Task: estimate the r2SCAN meta-GGA result for ZrIn6 (#225).
Answer: electron-phonon interaction constant lambda 1.067 and electron mean free path at 300 K 3.803 nm

Q: What does r2SCAN meta-GGA give for TiTa2CN2 (P-3m1)?
A: The density ρ is 11.91 g cm⁻³, the average nearest-neighbor distance ⟨dNN⟩ is 2.167 angstrom, the lattice parameter a is 3.094 angstrom, the lattice parameter c is 7.566 angstrom and the mean Ta-site bond distance (CN = 6) is 2.204 angstrom.

Task: estimate the r2SCAN+D4 result for 2H-zinc(II) selenide (-4.5% biaxial strain in the (10-10) plane, other dimensions held).
Answer: lowest optical phonon frequency at Γ (imaginary shown as negative) 40.51 cm^-1, average ε∞ 6.276 and directionally averaged long-wavelength refractive index 2.505
Measurements on unstrained ZnSe (F-43m) find an electronic permittivity of 5.7 and a refractive index of 2.61 (at 600 nm).

Task: estimate the HISS result for CdPbSSe (P3m1) (on the lattice of CdHgSSe).
Answer: calculated minimum direct band gap 1.780 eV

Task: estimate the r2SCAN meta-GGA result for Cu2CdGeS2Se2 (#42).
Answer: formation energy -0.47 eV/atom

Task: estimate the HSE06 hybrid DFT result for MgPd2Ga (#194).
Answer: formation energy -0.78 eV/atom

Q: What does GGA-PBEsol give for Li2MgBr4 (#65)?
A: The calculated minimum direct band gap is 4.523 eV.

Task: estimate the HSE06 hybrid DFT result for Pb4GeSn3 (Amm2).
Answer: formation energy 0.18 eV/atom